crystal  space group  system  theory  result
(010) Pd4Co2Si3 surface  Amm2  5.2 Å slab  PBEsol  net magnetic moment 0.17 μB/atom
(010) ZrTiS4 surface  P2_1/m  3.7 Å slab  PBE  mean distance to the nearest neighbour 2.324 Å; distance between the film's outermost nuclei 3.382 Å; shortest distance between two atoms 2.220 Å